DFT results

Formula  Symmetry  Case  Functional  d_min(Br–Br) [angstrom]  Closest Br···W contact [angstrom]  d_min(W–W) [angstrom]
W  Im-3m  randomly placed Br atoms on W sites, 3.0 per 100 lattice sites  DFT-PBEsol  2.87  2.45  2.65